Simulation summary

Crystal	Symmetry	Case	Functional	Result
tetragonal CdZnP$_{4}$	P4$_{1}$	-	r2SCAN	net magnetic moment μ 0.00 Bohr magnetons per atom
tetragonal TlGa$_{3}$As$_{4}$	I$\bar{4}$2m	-	r²SCAN+rVV10	formation enthalpy -0.29 eV per atom
hexagonal Ba$_{5}$Ru$_{2}$O$_{9}$Cl$_{2}$	P6$_{3}$/mmc	-	r²SCAN+rVV10	theoretical density 5.04 g/cm^3; E$_{compound}$ − E$_{competing}$ phases 14 meV/atom; E$_{coh}$ 5.39 eV per atom
monoclinic Y$_{2}$ScIrW$_{2}$O$_{12}$	P2$_{1}$	-	r2SCAN	bulk modulus B 174 GPa
orthorhombic PdS$_{2}$	-	scheme: MBD-FI, parts: layers	HSE06 without dispersion (on r²SCAN+rVV10's structures)	exfoliation energy per unit area from dispersion-uncorrected HSE06 -2.3 meV Å⁻²
triclinic FeAsO$_{4}$	P$\bar{1}$	-	r²SCAN+U	shear modulus of elasticity 29 GPa; Young modulus 68 GPa
MgPtO2(OH)2	P21/c	-	r2SCAN	elongation of the equilibrium crystal shape 1.14; equilibrium morphology flatness 1.05; mean surface energy of the equilibrium morphology 1.54 J m⁻²; formation energy at a particle size of 5 nm -1.337 eV per atom
orthorhombic GaAsO$_{4}$	Pnma	-	G0W0@r²SCAN	calculated G0W0 band gap 5.54 eV